Crystal; Symmetry; Case; Functional; Result
WC-type SeZr; P-6m2; treated as non-magnetic; DFT (r2SCAN); theoretical VBM–CBM gap 0.00 eV
monoclinic Mg2Nb2O7; C2/m; (11-1) face; DFT (r2SCAN); surface formation energy 0.93 J/m^2
triclinic AlFGe3HMg6NaO14; P-1; -; DFT (r2SCAN); atomic volume 11.0 Å3/atom
tetragonal AlRbSi; P4/nmm; -; r²SCAN+rVV10; "crystal density 2.96 g cm⁻³; E_hull (compound itself excluded from the hull) -35 meV atom⁻¹; E_coh per atom 3.26 eV per atom; density of states at the Fermi level 0.16 per eV per atom"
monoclinic BaBi4CsO18Rb5Zr4; P2/m; -; DFT (r2SCAN); "crystal density 6.11 g cm⁻³; E_hull (compound itself excluded from the hull) 40 meV atom⁻¹; E_coh per atom 5.10 eV per atom"
tetragonal C39Nb34Yb6; I4/m; H_i defect; DFT (r2SCAN); "H–host binding energy for a single guest atom 1.45 eV; ΔV on adding one H atom 0.6 Å³; change in total magnetization of the cell upon insertion of one H atom 0.00 Bohr magnetons"
cubic PRhSe; P213; -; hybrid DFT (HSE06); "theoretical E_g (direct) 2.13 eV; theoretical band gap in the presence of spin-orbit coupling 1.82 eV"
CY2 electride; -; -; r²SCAN+rVV10; "largest local moment 0.02 Bohr magnetons; saturation magnetisation μ_0M_s 0.05 T; absolute spin polarisation at the Fermi level 6 %"